{"compound": "ordered Sn0.125Si0.875", "space_group": "P-4m2", "method": "PET-OMat-S (machine-learned potential)", "bulk modulus [GPa]": 77}